{"formula": "N-phase sodium niobate", "case": "(11-20) facet, 11.0-Å-thick slab", "xc": "DFT-PBEsol", "theoretical band gap [eV]": 2.6, "experiment": "bulk NaNbO3 (Pbcm): band gap = 3.48 eV"}
{"formula": "MgZnSe2", "sg": "P3m1, #156", "case": "(11-20) facet, 8.3-Å-thick slab", "xc": "PBE0@PBE", "theoretical band gap [eV]": 4.1}